Compound, Symmetry, System, Theory, Remark, Result
Li₂In, "Cmcm, No. 63", -, vdW-DF3-opt1, -, density of states N(E) averaged over approximately EF ± 0.2 eV 0.277 states/eV per atom
NaYSSe, "R3m, No. 160", -, r²SCAN, -, frequency of the lowest Γ-point optical mode (negative values denote imaginary frequencies) 124.0 1/cm
LaMn2Ge2N, Cmmm, -, r²SCAN, -, density of states N(E) averaged over approximately EF ± 0.4 eV 0.484 states/eV per atom; Voigt–Reuss–Hill shear modulus 65.69 GPa; Young's modulus (Voigt–Reuss–Hill average) 159.3 GPa; largest on-site spin moment 3.109 Bohr magnetons; Poisson's ratio from the Hill-averaged bulk and shear moduli 0.212; polycrystalline P-wave velocity 5.049 km s⁻¹
CaZn₂Ge₂, "C2/m, No. 12", with the lattice vectors of SrZn₂Ge₂, SCAN, -, density of states N(E) averaged over approximately EF ± 0.2 eV 0.152 states/eV per atom
BaSe₂Te, "Cc, No. 9", -, EV93, -, ε∞ (isotropic average) 7.980; orientationally averaged refractive index in the long-wavelength limit 2.825
Ta₂V₂GeSi, "P4mm, No. 99", -, HSE06, -, calculated VBM–CBM gap 0.00 eV
Mo₃SSe₃Te₂, "P3m1, No. 156", with the lattice vectors of Zr₃SSe₃Te₂, HSE06, -, largest on-site spin moment 2.181 Bohr magnetons
Zr₂TiS₃Se₃, "R3, No. 146", -, r2SCAN+rVV10, -, hole effective mass mh* harmonically averaged over directions 0.276 m0
In2Al2GaN4As, Imm2, -, r2SCAN+D3(BJ)-ATM+SOC, -, formation energy -0.59 eV per atom
InTi₂Mo, "P4/mmm, No. 123", -, PBEsol, -, density of states N(E) averaged over approximately EF ± 0.2 eV 0.728 states/eV per atom; average Fermi velocity 3.133 10⁵ m/s; Voigt–Reuss–Hill shear modulus 59.34 GPa; Young's modulus (Voigt–Reuss–Hill average) 155.9 GPa; C11 241.0 GPa; C12 103.6 GPa
lithium niobite (LiNbO₂), -, -, QSGW, -, calculated VBM–CBM gap 2.84 eV
LiY4Zn2Al, R-3m, -, r2SCAN+D3(BJ), -, calculated VBM–CBM gap 0.00 eV
La₂NiAs₂, "I4/mmm, No. 139", -, LDA, -, formation energy -0.94 eV per atom
Fr2AsOCl4F, I4mm, -, PBEsol, -, calculated VBM–CBM gap 1.81 eV
HfTaNbC3, I4mm, -, HSE06, -, calculated VBM–CBM gap 0.00 eV
InAl₃Ga₃P₄Sb₃, "Cm, No. 8", (001) in-plane biaxial strain of -3%, PBEsol, without LO-TO splitting, highest-frequency Γ mode without LO–TO splitting 444 1/cm
ZrP2, P6/mmm, on the lattice of ZrGa2, r²SCAN, -, density of states N(E) averaged over approximately EF ± 0.2 eV 0.500 states/eV per atom; average Fermi velocity 7.939 10⁵ m/s
CdInGa₄, "I4̄m2, No. 119", -, PBEsol, -, density of states N(E) averaged over approximately EF ± 0.4 eV 0.388 states/eV per atom; maximum zone-centre phonon frequency ω_max of the modelled cell 218.9 1/cm
NaAg₂TiF₇, "Cm, No. 8", -, PBEsol, -, static relative permittivity 11.1
Sr₂NiCuSb₂, "P6̄m2, No. 187", -, r2SCAN+rVV10, -, volume per atom 25.3 Å^3/atom
La₂Mn₄Al₃GaC₂, "I4mm, No. 107", -, PBEsol+DMFT, -, calculated VBM–CBM gap 0.00 eV
Cs2CoS2F, P-3m1, +1.5% uniaxial strain along [0001], HSE06, -, calculated VBM–CBM gap 2.25 eV
Mg3ZnTe4, R-3m, -, r2SCAN+D3(BJ), -, volume per atom 25.1 Å^3/atom
Hg₂Be₃S₃Te₂, "R3m, No. 160", -, r²SCAN, -, density of states N(E) averaged over approximately EF ± 0.2 eV 0.043 states/eV per atom